Within r2SCAN meta-GGA, Ce₃C₂N (P3̄m1) (remark: the magnetic order is undecided) is found to have a maximum local magnetic moment of 0.19 Bohr magnetons, a magnetization of 0.00 T, a spin polarization ratio at the Fermi energy (absolute value) of 0.00 % and an energy by which FM order is favored over the best competing order of -0.6 meV per magnetic atom.

Within r2SCAN meta-GGA, Cr2SiB2 (P-4m2) is found to have a maximum local magnetic moment of 0.81 Bohr magnetons, a magnetization of 0.00 T, a spin polarization ratio at the Fermi energy (absolute value) of 0.00 % and an energy by which FM order is favored over the best competing order of -13.8 meV per magnetic atom.

Sr3NiNb2O9 (P-3c1) was studied in r2SCAN meta-GGA, where its maximum local magnetic moment equals 1.66 Bohr magnetons, its magnetization equals 0.00 T and its energy by which FM order is favored over the best competing order equals -3 meV per magnetic atom.

Co₁₂[BO(OH)₂](OH)₂₃ (P1) was studied in r²SCAN+U+rVV10 (remark: the magnetic order is undecided), where its maximum local magnetic moment equals 2.64 Bohr magnetons, its magnetization equals 0.44 T and its energy by which FM order is favored over the best competing order equals 0.0 meV per magnetic atom.